Calculated properties

A defect pair of Y on the Zr site and a missing O atom (Y_Zr–v_O) in HfZrO4 (space group Pc, monoclinic) (chemically ordered alloy, most stable configuration at every charge state) was studied in HSE06 (remark: the supercell may bias an open shell's anisotropy; not checked against measurements), where its ε(+2/+1) − E_VBM at ΔV/V = -1.5% (hydrostatic) equals 0.422 eV, its ε(+2/+1) − E_VBM at ΔV/V = +1.5% (hydrostatic) equals 0.452 eV, its CTL (+2/+1) referenced to the valence band edge, -2% in-plane biaxial strain on (001) equals 0.429 eV, its CTL (+2/+1) referenced to the valence band edge, +2% in-plane biaxial strain on (001) equals 0.450 eV, its (+2/+1) charge transition level above the VBM at -1% strain under uniaxial stress along [100] equals 0.470 eV and its (+2/+1) charge transition level above the VBM at +1% strain under uniaxial stress along [100] equals 0.404 eV.